{"formula": "surface-hydroxylated m-HfO₂(001) having 7.6 bridging hydroxyls (OH) per nm² and then taking up 3.8 HCl/nm²", "case": "periodic surface cell, 1.05 nm² in area", "xc": "r2SCAN+rVV10", "mean net atomic charge (Bader) of added Cl with 1 Hf neighbours [e]": -0.73, "mean Cl-Hf bond distance for added Cl coordinated to 1 Hf [Å]": 2.575}
{"formula": "CHCHCHCCHO_ads on copper (111)", "xc": "RPBE//rev-vdW-DF2", "remark": "the same calculation in rev-vdW-DF2 missed its lab check", "ΔEf (vs. CH₄(g), H₂O(g), H₂(g)) [eV]": 9.21}
{"formula": "wurtzite GaN", "sg": "P6₃mc", "case": "N vacancy adjacent to a Sc substitutional on Ga, net spin moment: 0 μB for charge +1, 1 μB for charge 0", "xc": "HISS", "remark": "this method missed its lab check", "trap level Et − Ev (+1/0) [eV]": 3.12, "donor ionization energy (+1/0) [eV]": 0.94}
{"formula": "α-cristobalite SiO2(101) with 4.9 single silanols per nm²", "case": "band of the twist of SiH2 bonded to I and O (mixed with the rock of SiH2 bonded to I and O; one mode per cell) at the reacting site before the step O-SiH2I* + H2O → O-SiH2(OH)* + HI (earlier: SiH2I2 binds at O-H and loses I as HI), 1.6 nm² cell", "xc": "r2SCAN+rVV10", "contrib. of named motion to band [%]": 62}
{"formula": "F occupying the oxygen site in underdense a-InGaZnO₄ (ρ = 5.53 g cm⁻³)", "xc": "DD-PBE0", "remark": "a learned potential made the glass; not checked against measurements", "std. dev. of ΔEr among sites (O vacancy filling, reactant ½F₂, charge state 0 to +1, Fermi level at the CB minimum) [eV]": 0.33, "std. dev. of ΔEr among sites (O vacancy filling, reactant ½F₂, charge state +2 to +1, Fermi level at the CB minimum) [eV]": 0.45}
{"formula": "slab model of the orthorhombic Pca21 ZrO₂ (001) surface (free-standing, 6 cation layers)", "case": "c-axis polarization, 1×2 surface periodicity, positive face gaining and negative face losing 1 O²⁻ per 53 Å²", "xc": "r2SCAN+rVV10", "remark": "not checked against measurements", "bulk-normalized polar displacement at the slab center (component along the bulk polarization) [%]": 112, "in-plane cation–anion polar displacement magnitude δ∥ at the film center [Å]": 0.014, "mid-slab polar offset of cations from anions in the direction of the positive surface [Å]": 0.323}
{"formula": "FE BaTiO₃ (tetragonal, P4mm, (001) orientation) contacted on both sides by TiC(001) electrodes shorted together", "case": "17 cation planes thick, ending in BaO, rock-salt TiC strained to fit the film, abrupt single-domain model", "xc": "TASK on r2SCAN+rVV10 geometries", "remark": "the same calculation in HSE06 missed its lab check; the electrode is strained by up to 8.2%; carriers spilled into the film in r2SCAN+rVV10, so barriers and fields reflect a pinned band edge, not the interface", "electron barrier height for polarization directed away from the interface [eV]": -0.19, "electron injection barrier at the electrode to which the polarization points [eV]": 0.13, "Φp (P pointing away from the interface) [eV]": 2.82, "hole injection barrier at the electrode to which the polarization points [eV]": 2.50}
{"formula": "O vacancy in the vicinity of the a-Al₂O₃/a-ZrO₂ interface", "case": "site with 2 Al and 1 Zr neighbors in amorphous Al₂O₃, 1.1 Å away from interface 2", "xc": "hybrid DFT (HSE06)", "remark": "one site in one model", "net spin polarization N↑ − N↓ in charge state +1 [μB]": 1, "minimum Al–Al distance across the vacancy (q = +1) [Å]": 2.71, "largest atomic Hirshfeld spin population, on Al, charge state +1 [μB]": 0.22}
{"formula": "amorphous WO₃ with 4.1 × 10¹⁴ OH/cm² (model of W native oxide)", "case": "reaction O-H* + HfCp(NMe2)3 → O-Hf(C5H5)(NMe2)2* + HNMe2 (HfCp(NMe2)3 = (cyclopentadienyl)tris(dimethylamido)hafnium), 1.46 nm² of surface per supercell", "xc": "r2SCAN+rVV10", "remark": "one patch of a glass that a learned potential made", "Hf–O bond length of the newly formed bond in the product [Å]": 2.06}
{"formula": "clean molybdenum (110) surface", "case": "reaction HfCp(NMe2)3 → Hf(C5H5)(NMe2)2* + NMe2* (HfCp(NMe2)3 = (cyclopentadienyl)tris(dimethylamido)hafnium), cell footprint 1.12 nm², gas pressure set to 10 Pa", "xc": "transition-state theory on rev-vdW-DF2//r2SCAN+rVV10", "remark": "this method missed its lab check on sticking probabilities; crowded by its periodic images; with estimated vibrations", "log10 of the surface reaction rate constant relative to the adsorbed state, k in s⁻¹, T = 250 °C": 7.9}
{"formula": "O at the (11-23)[1-100] symmetric tilt grain boundary in hcp Ru", "case": "substituting for Ru 0.4 Å from the boundary plane, one solute atom per 0.83 nm²", "xc": "DFT (r2SCAN)", "remark": "this method missed its lab check", "segregation energy relative to an interstitial site in bulk Ru (negative = favorable segregation) [eV]": -1.53}
{"formula": "CHCC adsorbed on Si-terminated CoSi2(111)", "xc": "rev-vdW-DF2", "q_ads (Bader) [e]": -2.91, "adsorption-induced work function shift Δφ for a surface area of 1.12 nm² per adsorbate [eV]": -0.37, "highest harmonic vibrational frequency of the adsorbate [1/cm]": 3087}
{"formula": "Si₂Zr", "sg": "Cmcm", "case": "Si lattice sites left vacant at random, 4% of Si sites, equivalent to 2.9 per 100 total lattice sites", "xc": "r2SCAN on PBEsol geometries", "g(EF), electronic density of states per atom at the Fermi level [states/(eV atom)]": 0.21}
{"formula": "the reaction CH2CH* → C2H2* + H* on N/Ti-terminated TiN(100)", "xc": "r2SCAN+rVV10//rev-vdW-DF2", "remark": "not checked against measurements", "reaction energy E_rxn, non-interacting separate adsorbates [eV]": 1.35}
{"formula": "interstitial La in OSG (SiCOH) (a quarter of bridging linkages CH₂)", "case": "εF = Eg/2, referenced to the VBM", "xc": "DD-PBE0 on r2SCAN geometries", "remark": "not checked against measurements; the glass is a bond-switching model", "stable charge state q [e]": 1}
{"formula": "gas-phase ion-pair formation e⁻ + Mo(O)Me → MoMe⁺ + O⁻ + e⁻", "xc": "B2GP-PLYP-D3(BJ)//ωB97X-D3(BJ)", "remark": "not checked against measurements", "thermodynamic threshold energy at 0 K [eV]": 12.11}